Within HSE06 on r²SCAN geometries, a Ga atom (bonded to 4 O at 1.80 to 1.89 Å) (the lower in coupling of 2 such) in amorphous InGaZnO4 of low density (5.24 g/cm³) (defect-free, quenched sample 2) (remark: such values missed their lab check; a learned potential made the glass; the sign means little, as η is near 1) is found to have a C_Q (e²qQ/h) of ⁷¹Ga of -18.4 MHz.